Within HSE12+SOC, the (100) surface of SnGe2 (space group I-4m2) (6.3 Å thick hydrogen-passivated film) is found to have a calculated energy band gap of 1.61 eV. Within PBEsol, Sc5MoN6 (space group C2/m) (remark: without LO-TO splitting) is found to have a highest phonon wavenumber at q = 0 (without LO–TO splitting) of 616 cm-1. The (010) surface of V9W (space group P21/m) (8.4 Å slab) was studied in r2SCAN, where its work function Φ equals 4.88 eV. Within HSE06, neutral interstitial Al (Al_i) in In4Al3P7 (space group R3m) (simulation box of 42 atoms) (remark: doubtful) is found to have a calculated widest band gap in the vicinity of the Fermi level of 0.556 eV. MnCo2Ge (space group Fm-3m) was studied in PBEsol, where its unit cell dimension a equals 5.653 Å. Experimentally, it has a = 5.749 Å (Heusler). Within HISS+SOC, the (110) surface of Bi2SeO6 (space group Ccce) (8.0 Å slab) is found to have an IP of 8.06 eV. Within HSE06, a sheet of Ag2MoBr6 (space group R-3) (2 layers) (remark: doubtful) is found to have a calculated energy band gap of 0.34 eV. The (11-20) surface of Co3NiCu3 (space group R3m) (4.9 Å slab) was studied in MACE-MPA-0 (machine-learned potential), where its surface energy per unit area equals 2.03 J/m^2.